Calculated properties

We ran HSE06 on BaAg2ZnSb [Imm2] and found that its N(E) within ~0.2 eV of E_F is 0.259 states/eV per atom.
We ran HSE06 on Ni6Ga2Al [C2/m] and found that its N(E) within ~0.2 eV of E_F is 0.409 states/eV per atom.
We ran TASK on Ta3WB3 [R3m] (on the lattice of Ta3WC3) and found that its N(E) within ~0.2 eV of E_F is 0.337 states/eV per atom.
When ordered Ba0.5Ca1.5SnSb2 [C2] (at 2 GPa) is calculated with r²SCAN, the N(E) within ~0.2 eV of E_F is 0.329 states/eV per atom.
When GeHfS2Te2 [P-3m1] is calculated with vdW-DF-C09, the N(E) within ~0.2 eV of E_F is 0.294 states/eV per atom.
When ordered Zr0.5Ti0.5Co [Fm-3m] ((111) in-plane biaxial strain of -2.4%, no out-of-plane cell relaxation) is calculated with N12, the N(E) within ~0.2 eV of E_F is 1.249 states/eV per atom, the Fermi velocity averaged over the Fermi surface is 3.104 10⁵ m/s, the spin polarization around the Fermi energy is -8.05 %, the max. atomic spin moment m_s is 0.337 μB, the E_strained − E_unstrained is 18.31 meV/atom and the average in-plane normal stress (+ tensile, − compressive) is -8.390 GPa.
We ran r²SCAN on NiCu2Sn4 [R-3m] (under biaxial strain of -1.5% in the (0001) plane) and found that its N(E) within ~0.2 eV of E_F is 0.371 states/eV per atom, its E_strained − E_unstrained is 4.545 meV/atom and its average in-plane normal stress (+ tensile, − compressive) is -2.425 GPa.
When In5Sn2 [C2/m] is calculated with LDA (remark: doubtful), the N(E) within ~0.2 eV of E_F is 0.450 states/eV per atom.